DFT results

[LAK ΔSCF on r²SCAN geometries] a-In–Ga–Zn–O with cation ratio In:Ga:Zn = 3:1:1, In atom (neighbours O at 2.07, 2.12, 2.19, 2.26, 2.29 and 2.35 Å; nearest metal Zn at 3.17 Å), quenched, defect-free, sample ID 7 (remark: not checked against measurements; a learned potential made the glass): core-level In 3d binding-energy shift (relative to its element's mean in the defect-free film) = -0.10 eV
[HSE06 ΔSCF on r²SCAN geometries] a-InZnO (In:Zn = 5:1), In atom (neighbours O at 2.09, 2.10, 2.14, 2.18 and 2.24 Å; nearest metal In at 3.17 Å; 2.1 Å from the defect) at an O vacancy (charge +2; the missing O was bonded to 4 In; nearest metals In at 2.1 Å, In at 2.4 Å, In at 2.6 Å, In at 3.1 Å and In at 3.1 Å) (remark: not checked against measurements; a learned potential made the glass; without the cell's charged background, about 0.2 eV higher per unit of positive charge): core-level In 3d binding-energy shift (relative to its element's mean in the defect-free film) = 0.52 eV
[LAK ΔSCF on r²SCAN geometries] a-InGaO (In:Ga = 2:1), In atom (neighbours O at 2.10, 2.11, 2.17, 2.27 and 2.35 Å; H at 1.89 Å; nearest metal Ga at 3.16 Å; 1.89 Å from the defect) at an O vacancy holding one H (charge +1; as H on metal; the missing O was bonded to 3 In and 1 Ga; nearest metals In at 2.2 Å, In at 2.2 Å, In at 2.2 Å, Ga at 2.3 Å and Ga at 4.0 Å) (remark: not checked against measurements; a learned potential made the glass; without the cell's charged background, about 0.2 eV higher per unit of positive charge): core-level In 3d binding-energy shift (relative to its element's mean in the defect-free film) = 0.03 eV
[HSE06 ΔSCF on r²SCAN geometries] a-InZnO (In:Zn = 1:1), In atom (neighbours O at 2.15, 2.19, 2.20, 2.24 and 2.28 Å; H at 1.91 Å; nearest metal Zn at 3.14 Å; 1.91 Å from the defect) at an O vacancy holding two H (charge +2; as one H on metal and a hydroxyl; the missing O was bonded to 3 In; nearest metals In at 1.9 Å, In at 2.3 Å, In at 2.7 Å, Zn at 3.3 Å and Zn at 3.4 Å) (remark: not checked against measurements; a learned potential made the glass; includes a lasting rearrangement of the glass; without the cell's charged background, about 0.2 eV higher per unit of positive charge): core-level In 3d binding-energy shift (relative to its element's mean in the defect-free film) = 0.15 eV
[LAK ΔSCF on r²SCAN geometries] a-InGaO (In:Ga = 3:1), In atom (neighbours O at 2.09, 2.09, 2.16, 2.20, 2.33 and 2.43 Å; nearest metal Ga at 3.33 Å), quenched, defect-free, sample ID 7 (remark: not checked against measurements; a learned potential made the glass): core-level In 3d binding-energy shift (relative to its element's mean in the defect-free film) = -0.10 eV
[HSE06 ΔSCF on r²SCAN geometries] InP, P_In-Sn_In associate, charge +1, atom: In with 4 P at 2.54 to 2.62 Å, 4.1 Å from the defect (remark: such values missed their lab check, which had only other elements; one k-point can split like atoms by about 0.3 eV): core-level In 3d binding-energy shift (relative to the perfect crystal) = 0.40 eV
[LAK ΔSCF on r²SCAN geometries] a-InGaO (In:Ga = 1:2), In atom (with a share of the trapped electrons; neighbours O at 2.08, 2.23, 2.41 and 2.51 Å; nearest metal Ga at 2.69 Å; 1.58 Å from the defect) at an O vacancy holding one H (charge -1; as H on metal; the missing O was bonded to 1 In and 2 Ga; nearest metals Ga at 1.5 Å, In at 1.6 Å, Ga at 2.3 Å, Ga at 3.3 Å and In at 3.4 Å) (remark: not checked against measurements; a learned potential made the glass; metals trap two of the electrons, and in HSE06 such forms are almost never as stable as charge +1; without the cell's charged background, about 0.2 eV higher per unit of positive charge): core-level In 3d binding-energy shift (relative to its element's mean in the defect-free film) = -0.31 eV
[LAK ΔSCF on r²SCAN geometries] am-In₂O₃, In atom (neighbours O at 2.04, 2.04, 2.05 and 2.12 Å; nearest metal In at 3.21 Å), quenched, defect-free, sample ID 7 (remark: not checked against measurements; a learned potential made the glass): core-level In 3d binding-energy shift (relative to its element's mean in the defect-free film) = 0.32 eV
[r²SCAN ΔSCF] a-In–Ga–Zn–O with cation ratio In:Ga:Zn = 2:1:3, In atom (neighbours O at 2.07, 2.20, 2.25 and 2.36 Å; H at 1.76 Å; nearest metal In at 3.29 Å; 1.76 Å from the defect) at an O vacancy holding two H (charge 0; as two H on metals; the missing O was bonded to 3 In and 1 Zn; nearest metals In at 2.0 Å, Zn at 2.3 Å, In at 2.5 Å, In at 2.5 Å and Zn at 2.6 Å) (remark: not checked against measurements; a learned potential made the glass): core-level In 3d binding-energy shift (relative to its element's mean in the defect-free film) = 0.28 eV
[r²SCAN ΔSCF on HSE06 geometries] a-SiO₂ on a-InGaZnO₄, In atom (bonded to 5 O at 2.06 to 2.31 Å; 2.4 Å from the defect's centre; 4.5 Å into the amorphous InGaZnO4 from the interface) at C on O's site with added H (charge +7; 4.5 Å into the amorphous InGaZnO4 from the interface) in a stack (remark: atoms' shifts narrowly missed their lab check; one small model of the interface; includes a wider rearrangement of the stack; an unsure alignment; atoms move off their sites): core-level In 3d binding-energy shift (relative to the mean line inside the amorphous InGaZnO4 without the defect) = 0.99 eV
[r²SCAN ΔSCF] a-In–Ga–Zn–O with cation ratio In:Ga:Zn = 3:2:1, In atom (with a share of the trapped electrons; neighbours O at 2.13, 2.14, 2.37 and 2.54 Å; nearest metal In at 2.88 Å; 3.0 Å from the defect) at interstitial H (charge -1; as a hydroxyl; nearest metals Zn at 2.4 Å, Zn at 2.6 Å, Ga at 2.7 Å, In at 2.7 Å and In at 3.0 Å) (remark: not checked against measurements; a learned potential made the glass; metals trap two of the electrons, and in HSE06 such forms are almost never as stable as charge +1; includes a lasting rearrangement of the glass; without the cell's charged background, about 0.2 eV higher per unit of positive charge): core-level In 3d binding-energy shift (relative to its element's mean in the defect-free film) = 0.09 eV
[LAK ΔSCF on r²SCAN geometries] a-In–Ga–Zn–O with cation ratio In:Ga:Zn = 1:1:4, In atom (with a share of the trapped electrons; neighbours O at 2.07, 2.11 and 2.19 Å; nearest metal In at 2.75 Å; 4.09 Å from the defect) at interstitial H (charge -1; as a hydroxyl; nearest metals Zn at 2.5 Å, In at 2.6 Å, Zn at 2.9 Å, In at 2.9 Å and Zn at 3.4 Å) (remark: not checked against measurements; a learned potential made the glass; metals trap two of the electrons, and in HSE06 such forms are almost never as stable as charge +1; includes a lasting rearrangement of the glass; without the cell's charged background, about 0.2 eV higher per unit of positive charge): core-level In 3d binding-energy shift (relative to its element's mean in the defect-free film) = -0.11 eV
[HSE06 ΔSCF on r²SCAN geometries] a-In–Ga–Zn–O with cation ratio In:Ga:Zn = 2:3:1, In atom (with a share of the trapped electrons; neighbours O at 2.12, 2.18, 2.21 and 2.23 Å; nearest metal Ga at 2.61 Å; 1.56 Å from the defect) at an O vacancy with one H 4.2 Å away (charge -1; as H on metal; the missing O was bonded to 2 In and 2 Ga; the metals nearest to the vacant site are In at 1.6 Å, Zn at 1.8 Å, Ga at 1.9 Å, Ga at 3.1 Å and Ga at 3.6 Å) (remark: not checked against measurements; a learned potential made the glass; it may ionize in a larger cell; metals trap two of the electrons, and in HSE06 such forms are almost never as stable as charge +1; without the cell's charged background, about 0.2 eV higher per unit of positive charge): core-level In 3d binding-energy shift (relative to its element's mean in the defect-free film) = -0.65 eV